Relaxed structures from a DFT study of Ta on Si's site at the C core of the 30° Shockley partial in SiC (F-43m)

They can include metastable forms and reference structures, such as a clean host or a free molecule. Learned potentials proposed many of the starting structures, and made any amorphous part.

The defect in the dipole's cell (C288Si287Ta, net moment 1 μB), relaxed in r2SCAN:
576
Lattice="16.4965 -15.1155 0.7512 15.6266 15.1155 -0.6638 0 0 12.3218" pbc="T T T"
C 9.616 7.243 -0.276
Si 20.342 5.347 -0.168
C 20.323 7.227 -0.173
Si 11.412 7.863 -0.191
Si 22.093 7.86 -0.228
C 11.426 9.753 -0.17
C 16.858 2.197 -0.054
Si 13.289 2.825 -0.085
Si 18.621 2.831 -0.08
C 13.229 4.711 -0.142
C 18.575 4.715 -0.125
Si 15.01 5.338 -0.122
C 14.989 7.225 -0.134
Si 16.769 7.85 -0.129
C 16.771 9.736 -0.105
Si 13.221 10.373 -0.109
Si 18.547 10.358 -0.123
C 18.565 12.243 -0.071
Si 16.94 0.311 0.033
C 13.267 12.263 -0.039
Si 15.065 12.897 -0.02
C 9.987 -0.381 0.141
C 15.179 -0.32 0.055
Si 11.681 0.293 0.056
C 13.504 -2.838 0.173
Si 9.998 -2.267 0.242
Si 20.632 -2.186 0.178
C 22.519 -5.33 0.314
C 24.321 -2.759 0.332
Si 8.253 -4.814 0.369
Si 24.313 -4.678 0.385
C 8.273 -2.989 0.365
C 6.464 -5.39 0.454
Si 4.7 -2.247 0.555
Si 26.147 -2.173 0.651
C 4.725 -0.355 0.669
Si 3.036 0.309 0.743
C 31.68 -0.322 0.841
Si 29.924 0.317 0.894
C 3.205 2.204 0.912
C 26.302 -0.285 0.952
Si 5.002 2.822 0.971
C 5.096 4.712 1.046
Si 26.521 2.895 1.135
C 26.544 4.766 1.168
Si 6.905 5.336 1.197
Si 8.711 7.877 1.24
C 7.377 -0.494 1.274
C 24.751 2.348 1.255
C 10.535 4.698 1.331
Si 22.995 5.388 1.286
C 22.984 7.257 1.295
C 8.896 2.084 1.444
Si 10.623 2.804 1.423
Si 21.272 2.846 1.4
C 15.908 4.711 1.427
C 21.237 4.729 1.363
Si 12.326 5.336 1.384
Si 17.681 5.339 1.415
C 12.308 7.227 1.364
C 17.66 7.224 1.406
Si 19.434 7.849 1.378
Si 14.096 7.852 1.404
C 14.106 9.742 1.43
C 19.431 9.731 1.399
Si 15.892 10.368 1.446
C 23.087 -0.309 1.489
C 14.19 2.194 1.479
C 19.517 2.206 1.464
Si 15.96 2.825 1.476
C 15.931 12.259 1.508
Si 17.716 12.891 1.497
C 12.534 -0.329 1.632
C 17.847 -0.318 1.585
Si 9.039 0.221 1.631
Si 14.289 0.308 1.591
Si 19.602 0.32 1.551
Si 24.726 0.529 1.59
C 14.397 -12.903 1.69
Si 16.177 -12.272 1.668
C 16.228 -10.382 1.728
Si 18.013 -9.753 1.737
Si 16.222 -4.719 1.74
C 16.175 -2.834 1.692
Si 12.617 -2.215 1.716
Si 17.945 -2.203 1.685
Si 12.689 -9.737 1.778
C 12.691 -7.857 1.798
C 18.031 -7.864 1.762
Si 14.465 -7.231 1.766
Si 19.818 -7.236 1.796
C 14.447 -5.348 1.756
C 19.811 -5.346 1.779
Si 10.892 -4.74 1.823
Si 21.598 -4.71 1.827
C 10.861 -2.86 1.793
C 21.556 -2.822 1.762
Si 7.361 -2.306 1.85
Si 23.333 -2.158 1.784
C 23.411 -7.876 1.916
Si 9.136 -7.247 1.897
C 9.125 -5.378 1.912
C 25.219 -5.329 1.962
Si 5.577 -4.767 2.011
C 5.592 -2.895 2.041
Si 27.026 -4.725 2.11
Si 5.796 0.263 2.115
C 27.064 -2.832 2.186
Si 28.881 -2.216 2.261
C 2.183 -0.329 2.277
Si 0.435 0.314 2.325
C 29.027 -0.322 2.413
Si 27.294 0.324 2.502
C 6.003 2.15 2.472
C 27.376 2.225 2.644
Si 25.66 5.386 2.731
Si 7.844 2.739 2.821
Si 23.889 2.948 2.824
C 7.821 4.658 2.762
C 23.877 4.801 2.814
Si 9.615 5.323 2.842
C 9.609 7.228 2.805
C 22.164 2.226 2.94
C 13.227 4.707 2.941
Si 20.344 5.349 2.912
C 14.99 7.225 2.947
C 20.325 7.231 2.907
Si 11.405 7.856 2.89
Si 22.095 7.866 2.852
C 11.42 9.751 2.911
Si 22.223 0.333 3.04
C 11.519 2.178 2.995
C 16.861 2.198 3.027
Si 13.29 2.819 3.006
Si 18.622 2.832 3
C 18.577 4.716 2.955
Si 15.009 5.337 2.96
Si 16.771 7.852 2.951
C 16.778 9.741 2.975
Si 13.215 10.371 2.973
Si 18.559 10.366 2.957
C 13.258 12.263 3.044
C 18.6 12.258 3.007
C 15.196 -0.322 3.135
C 20.487 -0.309 3.118
Si 16.949 0.312 3.113
Si 15.054 12.896 3.062
C 17.049 -12.905 3.199
Si 18.838 -12.274 3.212
C 18.855 -2.832 3.249
Si 15.275 -2.206 3.222
Si 11.606 0.295 3.155
Si 13.525 -12.265 3.25
C 13.565 -10.376 3.302
C 18.902 -10.384 3.277
Si 20.696 -9.758 3.333
Si 15.343 -9.748 3.278
C 15.354 -7.861 3.302
Si 17.134 -7.232 3.3
C 11.788 -5.36 3.347
C 17.121 -5.347 3.288
Si 13.555 -4.724 3.299
Si 18.901 -4.717 3.303
C 13.515 -2.842 3.254
Si 9.956 -2.237 3.334
Si 20.628 -2.192 3.263
C 9.815 -0.369 3.254
C 10.032 -7.865 3.411
C 20.719 -7.864 3.35
Si 11.803 -7.236 3.352
Si 22.511 -7.231 3.43
C 22.521 -5.326 3.395
C 24.33 -2.749 3.408
C 6.457 -5.375 3.536
Si 8.219 -4.738 3.457
Si 24.316 -4.675 3.465
C 8.183 -2.819 3.46
Si 4.767 -2.245 3.625
Si 26.177 -2.185 3.728
C 4.947 -0.348 3.714
Si 3.143 0.302 3.803
C 31.65 -0.323 3.927
C 26.418 -0.317 4.044
Si 29.902 0.318 3.985
Si 24.772 0.528 3.955
C 3.262 2.199 3.975
Si 5.074 2.817 4.034
C 5.105 4.711 4.12
Si 26.534 2.903 4.22
C 26.549 4.772 4.25
C 24.78 2.343 4.341
Si 6.909 5.322 4.261
Si 8.709 7.874 4.318
C 8.763 2.119 4.445
C 10.522 4.69 4.412
C 21.235 4.73 4.444
Si 22.993 5.391 4.373
C 12.303 7.222 4.443
C 22.983 7.257 4.376
C 19.514 2.206 4.545
Si 10.569 2.794 4.486
Si 21.269 2.847 4.483
C 15.908 4.711 4.507
Si 12.317 5.329 4.463
Si 17.681 5.339 4.496
C 17.659 7.223 4.487
Si 14.094 7.849 4.484
Si 19.433 7.848 4.459
C 14.106 9.74 4.509
C 19.429 9.728 4.483
Si 15.892 10.368 4.524
C 23.197 -0.272 4.595
Si 19.591 0.32 4.64
C 14.196 2.194 4.562
Si 15.963 2.825 4.557
C 15.934 12.259 4.581
Si 17.72 12.894 4.566
Si 16.171 -12.269 4.75
C 12.542 -0.333 4.685
C 17.84 -0.318 4.67
Si 14.294 0.306 4.655
C 14.389 -12.902 4.772
C 16.226 -10.38 4.808
Si 18.011 -9.748 4.818
C 18.03 -7.86 4.843
Si 14.466 -7.23 4.848
C 14.447 -5.347 4.84
Si 16.221 -4.719 4.822
C 16.174 -2.834 4.776
C 21.573 -2.807 4.842
Si 12.617 -2.218 4.785
Si 17.942 -2.203 4.768
Si 8.939 0.252 4.845
Si 12.692 -9.734 4.86
C 12.692 -7.855 4.882
Si 19.819 -7.232 4.877
C 19.814 -5.34 4.859
Si 10.893 -4.743 4.892
Si 21.603 -4.701 4.907
C 10.863 -2.866 4.853
Si 23.362 -2.14 4.871
C 23.416 -7.885 4.992
Si 9.136 -7.25 4.96
C 9.127 -5.383 4.959
C 25.218 -5.33 5.042
Si 5.574 -4.77 5.102
Si 7.339 -2.298 5.109
Si 27.023 -4.727 5.195
C 5.578 -2.901 5.151
C 27.059 -2.834 5.279
Si 28.874 -2.211 5.349
C 2.198 -0.323 5.316
Si 0.445 0.315 5.378
Si 5.722 0.29 5.365
C 29.002 -0.316 5.515
Si 27.247 0.337 5.602
C 5.955 2.179 5.59
C 7.341 -0.49 5.689
C 27.374 2.23 5.73
C 7.808 4.674 5.842
Si 25.655 5.389 5.811
Si 7.795 2.764 5.878
Si 23.895 2.907 5.893
C 23.88 4.779 5.89
Si 9.607 5.325 5.921
C 9.608 7.23 5.886
Si 22.093 7.859 5.933
C 22.161 2.227 6.015
C 13.226 4.71 6.02
C 18.575 4.715 6.036
Si 15.007 5.337 6.039
Si 20.342 5.347 5.993
C 14.988 7.224 6.027
C 20.323 7.226 5.988
Si 16.768 7.85 6.031
Si 11.405 7.854 5.97
C 11.423 9.748 5.99
Si 18.548 10.36 6.037
Si 22.257 0.345 6.102
C 11.505 2.183 6.059
C 16.86 2.197 6.109
Si 13.28 2.825 6.077
Si 18.622 2.831 6.081
C 16.771 9.736 6.056
Si 13.218 10.37 6.051
C 18.568 12.247 6.088
C 13.266 12.261 6.121
Si 15.064 12.897 6.14
C 15.18 -0.321 6.219
C 20.504 -0.302 6.181
Si 11.674 0.298 6.217
Si 16.941 0.311 6.195
C 17.059 -12.905 6.268
Si 13.521 -12.265 6.333
Si 18.854 -12.273 6.276
C 18.904 -10.383 6.35
C 13.505 -2.838 6.337
C 18.858 -2.829 6.328
Si 15.27 -2.206 6.303
Si 20.632 -2.185 6.338
C 9.979 -0.365 6.298
C 13.565 -10.376 6.383
Si 20.699 -9.762 6.405
Si 15.342 -9.747 6.359
C 15.354 -7.861 6.382
C 20.72 -7.867 6.428
Si 11.799 -7.232 6.434
Si 17.134 -7.231 6.38
C 11.779 -5.353 6.43
C 17.122 -5.346 6.369
Si 13.55 -4.722 6.381
Si 18.902 -4.715 6.382
Si 9.992 -2.256 6.403
C 10.023 -7.852 6.493
Si 22.513 -7.235 6.504
C 22.519 -5.33 6.474
Si 8.254 -4.816 6.531
Si 24.313 -4.679 6.545
C 8.274 -2.994 6.529
C 24.321 -2.759 6.492
C 6.464 -5.391 6.615
Si 4.704 -2.236 6.707
Si 26.147 -2.173 6.811
C 4.731 -0.337 6.814
Si 3.042 0.318 6.898
C 31.678 -0.322 6.999
C 26.302 -0.285 7.113
Si 29.923 0.317 7.053
C 3.228 2.211 7.062
Si 5.045 2.825 7.115
C 5.094 4.717 7.208
Si 26.521 2.895 7.296
C 26.544 4.766 7.329
Si 6.899 5.331 7.335
C 7.366 -0.5 7.428
C 24.751 2.348 7.416
Si 22.995 5.388 7.447
Si 8.708 7.876 7.398
C 8.783 2.149 7.488
C 10.527 4.702 7.49
C 21.237 4.73 7.525
Si 12.319 5.335 7.542
C 12.305 7.225 7.525
C 22.984 7.257 7.456
Si 19.434 7.849 7.539
C 23.087 -0.308 7.65
C 14.187 2.194 7.638
C 19.519 2.206 7.626
Si 10.571 2.813 7.554
Si 15.959 2.825 7.636
Si 21.273 2.846 7.561
C 15.907 4.711 7.587
Si 17.681 5.339 7.576
C 17.659 7.223 7.567
Si 14.094 7.851 7.565
C 14.105 9.741 7.591
C 19.431 9.731 7.559
Si 15.891 10.368 7.606
C 17.848 -0.318 7.747
Si 8.999 0.27 7.746
Si 19.603 0.32 7.712
C 15.93 12.258 7.667
Si 17.715 12.891 7.654
C 14.395 -12.903 7.848
Si 16.174 -12.271 7.823
Si 17.945 -2.203 7.847
C 12.529 -0.326 7.793
Si 14.287 0.308 7.751
Si 24.726 0.529 7.751
C 16.227 -10.381 7.886
Si 18.012 -9.75 7.894
Si 12.689 -9.737 7.939
C 18.03 -7.862 7.921
Si 14.465 -7.231 7.927
C 14.448 -5.348 7.918
C 19.81 -5.344 7.939
Si 16.222 -4.719 7.901
C 16.176 -2.835 7.854
C 21.556 -2.82 7.922
Si 12.615 -2.212 7.877
Si 23.333 -2.158 7.944
C 12.691 -7.857 7.96
Si 19.817 -7.234 7.955
Si 10.891 -4.736 7.984
Si 21.597 -4.708 7.985
C 10.858 -2.853 7.953
Si 7.358 -2.304 8.007
C 23.412 -7.879 8.072
Si 9.136 -7.247 8.059
C 9.125 -5.377 8.075
C 25.219 -5.329 8.122
Si 5.576 -4.766 8.169
C 5.589 -2.893 8.198
Si 27.025 -4.726 8.27
C 27.064 -2.833 8.346
Si 5.789 0.27 8.268
Si 28.881 -2.216 8.421
C 2.18 -0.328 8.429
Si 0.432 0.315 8.48
C 29.028 -0.322 8.573
C 5.97 2.154 8.65
Si 27.294 0.324 8.662
C 27.376 2.225 8.804
Si 7.784 2.775 8.911
C 7.808 4.678 8.913
Si 25.66 5.386 8.892
Si 23.89 2.949 8.985
C 23.877 4.801 8.976
Si 9.609 5.329 8.998
C 9.608 7.231 8.967
Si 22.095 7.868 9.013
C 11.495 2.186 9.135
C 22.164 2.226 9.101
C 13.226 4.708 9.099
C 18.577 4.716 9.115
Si 15.008 5.337 9.119
Si 20.344 5.35 9.073
C 14.99 7.225 9.107
C 20.325 7.231 9.068
Si 11.405 7.857 9.051
Si 16.771 7.851 9.111
C 16.777 9.74 9.135
C 11.42 9.752 9.072
Si 13.215 10.372 9.133
Si 18.557 10.364 9.116
Si 22.223 0.333 9.201
C 16.861 2.198 9.187
Si 13.28 2.822 9.156
Si 18.622 2.832 9.16
C 13.258 12.264 9.205
C 18.596 12.256 9.166
Si 15.054 12.896 9.222
C 17.042 -12.904 9.35
C 15.195 -0.322 9.295
C 20.487 -0.309 9.279
Si 11.596 0.303 9.307
Si 16.949 0.312 9.273
Si 13.525 -12.265 9.41
Si 18.827 -12.27 9.351
C 18.897 -10.381 9.433
Si 15.344 -9.748 9.438
C 17.121 -5.347 9.45
C 13.515 -2.842 9.414
C 18.855 -2.832 9.41
Si 15.276 -2.206 9.382
Si 20.629 -2.192 9.424
C 9.793 -0.34 9.394
C 13.566 -10.376 9.463
Si 20.691 -9.754 9.484
C 15.354 -7.862 9.463
C 20.717 -7.861 9.508
Si 11.803 -7.236 9.512
Si 17.134 -7.232 9.46
C 11.788 -5.359 9.507
Si 13.555 -4.724 9.459
Si 18.901 -4.717 9.464
Si 9.948 -2.224 9.486
C 10.032 -7.865 9.572
Si 22.509 -7.225 9.581
C 22.519 -5.323 9.552
Si 8.218 -4.735 9.618
Si 24.315 -4.673 9.624
C 8.179 -2.812 9.621
C 24.33 -2.748 9.569
C 6.456 -5.372 9.696
Si 4.76 -2.252 9.78
Si 26.177 -2.184 9.889
C 4.929 -0.36 9.863
Si 3.125 0.302 9.955
C 31.651 -0.323 10.087
Si 29.902 0.317 10.145
Si 24.773 0.528 10.116
C 3.214 2.199 10.118
C 26.419 -0.317 10.205
Si 5.005 2.813 10.157
C 5.094 4.711 10.276
Si 26.536 2.903 10.381
C 26.55 4.771 10.411
Si 6.891 5.346 10.396
C 8.794 2.134 10.54
C 24.781 2.343 10.502
Si 22.993 5.391 10.534
C 22.983 7.259 10.536
Si 8.709 7.88 10.477
Si 10.599 2.816 10.643
Si 21.269 2.847 10.644
C 10.527 4.702 10.572
C 21.235 4.731 10.605
Si 12.325 5.336 10.622
C 12.307 7.226 10.604
C 17.659 7.223 10.647
Si 19.434 7.848 10.62
Si 14.096 7.851 10.644
C 19.429 9.73 10.643
C 14.19 2.194 10.715
C 19.514 2.206 10.706
Si 15.961 2.825 10.715
C 15.908 4.711 10.667
Si 17.682 5.339 10.656
C 14.107 9.742 10.67
Si 15.893 10.368 10.685
C 15.933 12.259 10.742
Si 17.719 12.892 10.727
C 12.537 -0.33 10.839
C 17.839 -0.318 10.831
C 23.197 -0.272 10.756
Si 14.291 0.307 10.812
Si 19.591 0.32 10.801
C 14.389 -12.902 10.931
Si 16.17 -12.27 10.907
C 16.174 -2.835 10.936
Si 12.616 -2.216 10.942
Si 17.943 -2.203 10.929
C 16.226 -10.381 10.969
Si 12.693 -9.734 11.021
Si 18.011 -9.749 10.977
C 12.693 -7.855 11.042
C 18.03 -7.86 11.004
Si 14.466 -7.23 11.009
Si 19.819 -7.232 11.037
C 14.448 -5.348 11
C 19.815 -5.34 11.021
Si 10.893 -4.742 11.049
Si 16.222 -4.719 10.983
C 10.86 -2.861 11.005
C 21.573 -2.807 11.003
Si 23.363 -2.14 11.032
Si 8.954 0.227 11.017
C 23.408 -7.87 11.146
Si 9.136 -7.249 11.12
C 9.126 -5.381 11.12
Si 21.604 -4.701 11.067
C 25.217 -5.327 11.203
Si 5.574 -4.768 11.263
C 5.576 -2.895 11.312
Si 7.337 -2.292 11.269
Si 27.023 -4.726 11.356
C 27.059 -2.833 11.44
Si 28.875 -2.21 11.51
C 2.196 -0.325 11.479
Si 0.442 0.314 11.54
Si 5.667 0.252 11.515
C 29.004 -0.315 11.677
C 5.775 2.128 11.705
Si 27.248 0.337 11.763
C 7.33 -0.46 11.869
C 27.375 2.23 11.891
C 7.82 4.75 11.984
Si 25.656 5.388 11.972
Ta 7.726 2.694 12.116
Si 23.895 2.907 12.053
C 23.88 4.78 12.05
Si 9.632 5.346 12.085
C 11.514 2.182 12.218
C 22.161 2.227 12.176
C 20.504 -0.303 12.342
Si 22.257 0.344 12.263
C 17.051 -12.906 12.431
Si 18.84 -12.276 12.435
Si 13.523 -12.266 12.495
C 13.566 -10.377 12.545
C 18.902 -10.386 12.512
Si 15.344 -9.748 12.521
C 15.355 -7.862 12.544
Si 17.135 -7.232 12.542
C 17.123 -5.347 12.53
Si 13.55 -4.722 12.54
Si 18.903 -4.716 12.544
C 18.858 -2.83 12.489
Si 15.269 -2.205 12.463
Si 20.695 -9.762 12.564
C 20.719 -7.868 12.589
Si 11.799 -7.232 12.593
C 11.779 -5.353 12.588
C 10.023 -7.852 12.653
Si 22.51 -7.233 12.665
